DFT results

compound, system, method, result
isolated system of one neutral chromium atom and one neutral lutetium atom, "lowest electronic state found, spin-unrestricted", scalar-relativistic r2SCAN, ⟨S²⟩ at 0.7 Å 0.75; ⟨S²⟩ at 0.8 Å 0.75; ⟨S²⟩ at 0.9 Å 0.75; ⟨S²⟩ at 1 Å 0.76; ⟨S²⟩ at 1.1 Å 0.76; ⟨S²⟩ at 1.2 Å 0.75
an isolated pair of neutral Li and S atoms, "lowest electronic state found, spin-unrestricted", scalar-relativistic r2SCAN, ⟨S²⟩ at 1.2 Å 0.76; ⟨S²⟩ at 1.3 Å 0.76; ⟨S²⟩ at 1.4 Å 0.76; ⟨S²⟩ at 1.5 Å 0.76; ⟨S²⟩ at 1.6 Å 0.76
isolated system of one neutral argon atom and one neutral potassium atom, "lowest electronic state found, spin-unrestricted", scalar-relativistic r2SCAN, ⟨S²⟩ at 0.45 Å 0.75; ⟨S²⟩ at 0.5 Å 0.93; ⟨S²⟩ at 0.6 Å 3.76; ⟨S²⟩ at 0.7 Å 1.75; ⟨S²⟩ at 0.8 Å 3.75; ⟨S²⟩ at 0.9 Å 3.75
isolated system of one neutral chlorine atom and one neutral zinc atom, "lowest electronic state found, spin-unrestricted", scalar-relativistic r2SCAN, ⟨S²⟩ at 1.1 Å 0.75; ⟨S²⟩ at 1.2 Å 0.75; ⟨S²⟩ at 1.3 Å 0.75; ⟨S²⟩ at 1.4 Å 0.75; ⟨S²⟩ at 1.5 Å 0.75; ⟨S²⟩ at 1.6 Å 0.75